Simulation summary

r2SCAN predicts that Pd5Pt4Bi in No. 139 has a volume of 15.9 Å³/atom.
r2SCAN predicts that the Li3Ag9Te2 (101) surface in No. 11 has a surface energy of 0.65 J/m2.
r2SCAN gives CsHf2N3 in No. 36 an energy of formation of -1.43 eV/atom.
r2SCAN predicts that the LuZr2Pt3Sn2Bi (010) surface in No. 44 (remark: may be polar) has a surface energy of 1.47 J/m2.
r2SCAN predicts that AgTi3Se6 in No. 162 (remark: the magnetic order is undecided) has a net moment of 0.00 μB/atom.
r²SCAN+rVV10 gives LaInTe in No. 129 a theoretical band gap of 0.00 eV.
HSEsol predicts that CaCdBe(SO4)F4 in I-4m2 has a net moment of 0.00 μB/atom.
the study of adsorption in HSE06+D4 (starting from r²SCAN's structures) predicts that the Sc2Hf3CN4 (010) surface in No. 63 has an adsorption energy of H by HSE06+D4 of 0.16 eV.
LDA against the same mixture relaxed again predicts that LiLaAg15Ga8Al7Se32 in P2 (compare: mixture) has an energy in LDA above the mixture of its competing phases of 29 meV per atom.
r²SCAN+rVV10 gives Ga6Te5Se in No. 36 a shear modulus of 17 GPa and a Young's modulus of 42 GPa.
RPBE gives the (110) surface of MgNi2Ge in Fm-3m (slab: large) an adsorption energy of H by RPBE of -0.56 eV, an adsorption energy of N by RPBE of 0.12 eV and an adsorption energy of H less that of N by RPBE of -0.68 eV.
r2SCAN predicts that Sr2Nb7O10 in No. 139 has an energy of formation of -2.55 eV/atom.
r²SCAN+U predicts that WAs2O7 in No. 1 has a volume of 14.3 Å³/atom.
r2SCAN gives the (131) surface of Y2WC2 in C2/c a surface energy of 1.33 J/m2.
r²SCAN+rVV10, against HSE06's band edges gives Ga on Ge's site in Cu2Zn2Ge3I12 in P-1 a defect's donor level, below the conduction-band bottom of 1.67 eV, a defect's acceptor level, above the valence-band top of 1.01 eV and a defect's deepest level, from the nearer band edge of 1.01 eV.
r2SCAN gives AgAu6Sc7O14 in No. 148 a net moment of 0.00 μB/atom.
r2SCAN gives Ti12Rh8Au5 in I4/mmm (remark: with spin-orbit coupling) an energy above competing phases of 41 meV/atom.
r2SCAN gives the (10-11) surface of Ti2Re3Al in P63/mmc a work function of 3.94 eV.
r2SCAN predicts that Ag2BiO4 in P2/m has a theoretical band gap of 0.00 eV.
r²SCAN+U predicts that NaCaMg4Cr4Si5O20(AsO4) in No. 120 has an energy of formation of -2.79 eV/atom.
the study of adsorption in HSE06 (starting from r²SCAN's structures) predicts that the beta-osmium tetraphosphide (111) surface has an adsorption energy of H by HSE06 of -0.84 eV.
r2SCAN predicts that Sc2Si2S7 in No. 14 has a bulk modulus of 63 GPa.
r²SCAN+rVV10 predicts that the Ba3CuAg (40-1) surface in No. 12 has a surface energy of 0.45 J/m2.
r2SCAN gives Hg3Ti6N4 in No. 194 a bulk modulus of 162 GPa.